Calculated properties

BEEF-vdW on rev-vdW-DF2 geometries gives an ordered monolayer of C6H6O (R-OH → RO* + ½ H2, R = phenyl) on clean nickel (111) surface (molecules packed at 3.21 per nm², 1 to a cell) (remark: not checked against measurements; uncertain by about 0.2 μB) a change in the ferromagnetic slab's spin moment on coating of -0.4 μB per molecule.
rev-vdW-DF2 gives the reaction 1/2 Co2(CO)8(g) + 2 O2(g) → Co(s) + 4 CO2(g) (remark: this method missed its lab check, putting depositions too far uphill) an electronic reaction energy of -9.55 eV, a reaction free energy with each gas at 1 bar (200 °C) of -10.16 eV, a reaction free energy with each gas at 1 bar (300 °C) of -10.30 eV and a reaction free energy with each gas at 1 bar (400 °C) of -10.44 eV.
r2SCAN on HSE06 geometries predicts that a substitutional manganese impurity at the zirconium site (Mn(Zr)) in baddeleyite (ZrO2) (charge +1, spin 2, about C1 symmetry, nucleus: O with 1 Mn at 2.05 Å and 3 Zr at 2.16 to 2.48 Å, 2.05 Å from the atom with the most spin) has a quadrupole coupling eQVzz/h of ¹⁷O of -3.24 MHz and a net spin on the atom (in its Voronoi cell) of 0.009 electrons.
r2SCAN predicts that InSb (space group F-43m) doped with 4.5×10²⁰ cm⁻³ Zn occupying 3.12% of the In sublattice (ordered neutral dopants, r2SCAN+rVV10 lattice parameters of the pristine host, spin-orbit coupling neglected) (remark: not checked against measurements) has a Fermi level below the valence band edge (undoped host with as many holes in jellium) of 0.199 eV.
r2SCAN gives the 11 O atoms (those within 4 Å of the defect) at an O vacancy (charge +2; the missing O was bonded to 2 Ga and 1 Zn; nearest metals Ga at 2.3 Å, Zn at 2.4 Å, Ga at 2.6 Å, Ga at 3.5 Å and Ga at 3.6 Å) in amorphous In-Ga-Zn oxide (In:Ga:Zn = 1:4:1) (remark: not checked against measurements; a learned potential made the glass; without the cell's charged background, about 0.2 eV higher per unit of positive charge) a mean initial-state O 1s binding-energy shift (relative to the same atoms without the defect) of 0.28 eV.
PBEsol gives layered hexagonal GaN co-doped with 4.17 cat% Zn and 4.17 cat% Sn, held flat (fully relaxed Ga44Zn2Sn2N48 supercell, one special quasi-random structure) (remark: not checked against measurements) a lattice constant a of 3.322 Å and a lattice constant c of 4.752 Å.
r2SCAN+rVV10 gives the etch step (*Ge)2(*GeBr)GeBr + Br2(g) → (*Ge)(*GeBr)GeBr2 + *GeBr (Br2 breaking the Ge-Ge back bond) on Br-terminated Ge(100)-(2×1) (one Br per dimer atom) (lateral cell size: 1.28 nm²) (remark: not checked against measurements) an adsorption energy before reaction (negative if bound) of -0.23 eV and a reaction energy (from the separated reactants to the product) of -0.52 eV.
r2SCAN+rVV10 gives the reaction O-Y(MeCp)2* + O3 → O-Y(MeCp)(MeCpO3)* (oxidant's insertion; following O-H* + Y(MeCp)3 → O-Y(MeCp)2* + MeCpH; the grafted Y is bonded to one O and one OH of the surface) on silanol-terminated SiO2(101) in the α-cristobalite structure, αOH = 4.9 OH/nm² (single silanols only) (1.63 nm² simulation cell) (remark: not checked against measurements; an electron probably moves on adsorption; its electronic state is in doubt; the surface has already gained unpaired spins) an adsorption energy before reaction (negative if bound) of -0.84 eV.
HSE06 gives V_C near the Al2O3/4H-SiC(0001) interface (in 4H-SiC, 4.0 Å from Si-face Al2O3/4H-SiC(0001) interface 1, site coordinated by 4 Si) (remark: one site in one model) a net spin moment (charge state -1) of 1 μB, a shortest distance across the vacancy, Si-Si (charge state -1) of 2.50 Å and a largest Hirshfeld spin of one atom, on Si (charge state -1) of 0.21 μB.
HSE06 gives a substitutional carbon impurity at the boron site next to a substitutional carbon impurity at the boron site (C(B)–C(B)) in c-BN (lowest-energy structure taken separately for each charge) (remark: the pair may not be bound; not checked against measurements) a lowest principal value of the elastic dipole (positive if it expands the crystal) (charge +2, Fermi level at the valence band top) of -5.9 eV, a middle principal value of the elastic dipole (positive if it expands the crystal) (charge +2, Fermi level at the valence band top) of -5.1 eV and a highest principal value of the elastic dipole (positive if it expands the crystal) (charge +2, Fermi level at the valence band top) of -4.6 eV.
r2SCAN predicts that a substitutional nitrogen impurity at the oxygen site next to a substitutional silicon impurity at the hafnium site (N(O)–Si(Hf)) in ferroelectric orthorhombic HfO2 (charge +3, at a 3-fold site of O, C1 symmetry, atom: the defect's Si, with 4 O and 1 N as neighbours) has an on-site force constant (stiffest axis, with all other atoms held) of 41.0 eV/Å², an on-site force constant (middle axis, with all other atoms held) of 30.9 eV/Å² and an on-site force constant (softest axis, with all other atoms held) of 22.8 eV/Å².
harmonic transition-state theory on r2SCAN+rVV10//rev-vdW-DF2 gives the reaction CH3N* → CH2N* + H* on Al-terminated Ni2Al3(10-11) (remark: the same calculation in rev-vdW-DF2 missed its lab check on barriers) a log10 of the forward rate constant in s⁻¹ (200 °C) of 4.4, a log10 of the forward rate constant in s⁻¹ (300 °C) of 5.9, a log10 of the forward rate constant in s⁻¹ (400 °C) of 6.9 and a log10 of the backward rate constant in s⁻¹ (300 °C, per site at unit coverages) of 4.7.
harmonic transition-state theory on r2SCAN+rVV10//rev-vdW-DF2 predicts that the reaction HI* → H* + I* on Ru(0001) precovered with 1.3 dmpd per nm² (1.59 nm² cell, dmpd: 2,4-dimethylpentadienyl) (remark: the same calculation in rev-vdW-DF2 missed its lab check on clean surfaces' barriers; any barrier to entering the layer is left out; the saddle is mainly another motion than the bond's breaking) has a log10 of the reaction probability per collision from the gas (300 °C, if the layer doesn't block it) of 0.0.
ωB97X-D3(BJ) predicts that gaseous RhCp(vtms)(CO)⁺ (doublet, cation of: carbonyl(cyclopentadienyl)(vinyltrimethylsilane)rhodium) has a zero-point energy of 6.826 eV.
optB88-vdW//rev-vdW-DF2 gives the reaction AlH(Cp)* → AlH* + (Cp)* on Al/Ru-terminated RuAl(110) (remark: the same calculation in rev-vdW-DF2 missed its lab check; an adsorbate's ring lies on the surface, and has nearly left its metal) an activation barrier from the adsorbed reactant of 0.48 eV.
PBEsol predicts that Ag-doped polar orthorhombic HfO2 (Pca2₁) with Ag on 6.25% of cation sites and charge-compensating vacancies on 4.69% of O sites (no applied stress, random alloy modelled by one Hf30Ag2O61 SQS, single-domain, axis convention: 1 the longest axis, 3 parallel to P on the fluorite-referenced branch) (remark: not checked against measurements) has an elastic constant C44 of 65 GPa, an elastic constant C55 of 65 GPa and an elastic constant C66 of 90 GPa.
PBEsol ΔSCF on r2SCAN+rVV10 geometries predicts that a surface Pd atom (bonded to 9 Pd, and to C of the adsorbate; 0.2 Å above the adsorbate-free surface's top heavy atom) beside the adsorbed product of the step AlMe3 → AlMe2* + Me* on bare Pd(111) surface (adsorbed at an areal density of 0.95/nm²) (remark: its lab check passed, but had no case like this; the product may have lower forms) has a core-level Pd 3d5/2 binding energy (from the Fermi level, calibrated to one measured line) of 335.74 eV and a core-level Pd 3d5/2 binding-energy shift (relative to the substrate's own line) of 0.65 eV.
r2SCAN+rVV10 gives an isolated ZnO(0001) slab of 6 cation planes built from the P6_3mc wurtzite phase (2×2 lateral supercell (A = 36 Å²), F⁻ anions added on the positive polar face and H⁺ cations on the negative one, 4 per face) (remark: not checked against measurements; the relaxation didn't fully converge; unsure, as the film's gap is nearly or fully closed in r2SCAN+rVV10; without spin, though a triplet is lower in r2SCAN+rVV10; includes the effect of the field from its faces' net charge; the bare film is only metastable) an energy change from the bare film (per pair of charges put on the faces, taking up HF, negative if favorable) of -1.102 eV.
rev-vdW-DF2 on r2SCAN+rVV10 geometries predicts that one triplet O2 molecule in amorphous TiSi2O6 (at one cell's lowest site, centred 2.61 Å from the nearest atom of the undisturbed glass, closest contact O to Ti 2.57 Å) (remark: not checked against measurements; a learned potential made the glass; the search can miss sites where the gas takes an electron or reacts) has a solution energy (from the free gas, negative if bound) of -0.11 eV.
HSE06 gives a substitutional phosphorus impurity at the zinc site (P(Zn)) in zinc blende ZnS (No. 216) a highest stable charge of 3 e.
r2SCAN on r2SCAN+rVV10 geometries predicts that the reaction Sr-O + NH3 → Sr-NH2 + H-O of one molecule with one Sr-O bond in SrTiO3 (amorphous) (at one 2.5 Å bond picked as typical, with the attacked Sr bonded to 8 O, and the leaving O to 1 Ti and 4 Sr at angles of 87°, 95°, 104° and 105° to the bond) (remark: barely checked against measurements; a learned potential made the glass; other bonds change too; probably about 0.2 eV too low, to judge by coupled cluster on molecules; the search is unsure in glasses with a metal; includes the molecule's move from another atom, where it may react more easily; the attacked bond doesn't fully break) has an activation barrier (from the molecule's lowest state beside the bond) of 1.39 eV.
r2SCAN+rVV10 gives the reaction GaCl3(g) → GaCl2* + Cl* (dissociative adsorption) at two neighbouring atoms of a step's edge (bare Si and bare Si) on otherwise H-terminated Si(001)-(2×1) with nonrebonded SB steps (4.73 nm² simulation cell) (remark: this method missed its lab check on barriers; a barrierless path may exist; a higher saddle may lie on the way; a spin crossing wasn't calculated; the saddle covers only a later part of the step; the saddle covers only part of the step) a reverse barrier of 0.45 eV.
HSE06 on r2SCAN geometries gives a Ga atom (bonded to 4 O and 1 H; to 5 O without the defect; 1.85 Å from the defect) at an O vacancy with one H 3.8 Å away (charge -1; as H on metal; the missing O was bonded to 1 In, 1 Ga and 2 Zn; the metals nearest to the vacant site are Zn at 1.6 Å, In at 1.6 Å, Zn at 2.1 Å, Zn at 2.4 Å and Ga at 2.9 Å) in amorphous oxide with a metal composition of In:Ga:Zn = 1:1:4 (remark: such values missed their lab check; a learned potential made the glass; it may ionize in a larger cell; metals trap two of the electrons, and in HSE06 such forms are almost never as stable as charge +1) a quadrupole coupling C_Q of ⁷¹Ga of -19.2 MHz.
r2SCAN+rVV10//rev-vdW-DF2 gives Si-terminated HfSi(210) (lattice constants b < c < a) with adsorbed CHCHCHCHC (remark: the same calculation in rev-vdW-DF2 missed its lab check) a formation energy (against CH4(g) and H2(g)) of 5.68 eV.
r2SCAN+rVV10//rev-vdW-DF2 gives atomic I adsorbed on Ru/Si-terminated CsCl-type RuSi(110) precovered with 5.1 I per nm² (0.97 nm² cell) (remark: the same calculation in rev-vdW-DF2 missed its lab check on clean surfaces) an adsorption energy (negative if bound) of -1.94 eV and a change in adsorption energy from the clean surface (positive if weaker) of 0.85 eV.
HSE06 gives defect complex of C_O and H near the interface of amorphous HfO2 on amorphous InGaZnO4 (1.0 angstroms inside the InGaZnO4 (amorphous) from interface 2) (remark: one site in one model; a metastable level; the glass itself may hold the carrier; the passivant doesn't stay bonded at the defect; includes a wider rearrangement of the stack; an unsure charge correction; this method missed its lab check) a transition level above valence band of amorphous InGaZnO4 (+6/+5) of 0.66 eV.
PBEsol ΔSCF on HSE06 geometries predicts that an O atom (bonded to 2 Al at 1.75 to 1.85 Å and 1 Ga at 1.96 Å; 3.9 Å from the defect's centre; 1.1 Å into the amorphous Al2O3 from the interface at the Ga face (0001) of GaN) at an N vacancy (charge +3; 1.5 Å into the GaN from the interface at the Ga face (0001) of GaN) in a stack of Al2O3 on GaN(0001) (remark: atoms' shifts narrowly missed their lab check; one small model of the interface; the glass has partly ordered; includes a wider rearrangement of the stack; atoms move off their sites) has a core-level O 1s binding-energy shift (relative to the mean line inside the amorphous Al2O3 without the defect) of 0.72 eV, an initial-state part of the O 1s shift (relative to the mean line inside the amorphous Al2O3 without the defect) of 1.31 eV and a final-state (screening) part of the O 1s shift (relative to the mean line inside the amorphous Al2O3 without the defect) of -0.59 eV.
r2SCAN+rVV10 with PBEsol's Born charges and ε∞ predicts that KTaO3 crystallized in a perovskite lattice ((110) film at -2% biaxial strain, space group Cmmm, pseudocubic axes a ≤ b, single domain at 0 K and fixed strain) (remark: this method missed its lab check; functionals disagree on whether it's polar; the soft mode is very sensitive to the pseudopotentials) has a permittivity between fields of ±1 MV/cm (normal to the film) of 197, a polarization induced by 1 MV/cm (normal to the film) of 17.33 μC/cm² and an energy density stored at 1 MV/cm (normal to the film) of 5.67 J/cm³.
HISS predicts that Ga on Si's site near the interface of Si3N4 on the polar faces of Al0.25Ga0.75N (2.8 Å into the amorphous Si3N4 from interface 2, the N face, (000-1), of Al0.25Ga0.75N against Si3N4, at a site bonded to 4 N, Fermi level at the VBM of Al0.25Ga0.75N, against α-Ga and Si) (remark: one site in one model; a hybrid's energy for a metal is a doubtful reference; not checked against measurements) has a formation energy (charge -2) of 7.93 eV.
r2SCAN predicts that a hydroxyl's O at interstitial H (charge -1; with two electrons trapped on metals) in melt-quenched amorphous InGaZnO4 (quench rate 3 K/ps) (remark: such values missed their lab check; a learned potential made the glass; some sites may ionize in a larger cell; some sites aren't minima in HSE06; most sites include a lasting rearrangement of the glass; most sites are probably less stable than at charge +1) has a size of the quadrupole coupling C_Q of ¹⁷O (mean over the 4 sites where it's bonded to 1 In and 1 Zn) of 5.87 MHz.
r2SCAN+rVV10 predicts that a free-standing (01-11) film of 6 cation layers cut from hexagonal (P-3m1) La2O3 (indexed on a 3.9 × 3.9 × 6.1 Å cell, 2×1 cell, with 3 × (O replaced by 2 F) on each face per 55 Å² cell) (remark: not checked against measurements) has a mean bond length in cation layer 1 (counted from the surface, mean of both faces) of 2.423 Å, a mean bond length in cation layer 2 (counted from the surface, mean of both faces) of 2.470 Å and a mean bond length in cation layer 3 (counted from the surface, mean of both faces) of 2.453 Å.
r2SCAN predicts that carbon interstitial close to the amorphous HfO2/amorphous InGaZn4O7 interface (0.4 Å from interface 2 on the a-HfO2 side, q = +4: 3 O neighbours, q = +2: 2 O + 1 Zn neighbours) (remark: one site in one model; one charge is only metastable; not converged with the cell's size; its depth differs with its charge; the same calculation in HSE06 missed its lab check) has a transition level above valence band of amorphous InGaZn4O7 (+4/+3) of 3.11 eV and a transition level above valence band of amorphous InGaZn4O7 (+4/+2) of 2.17 eV.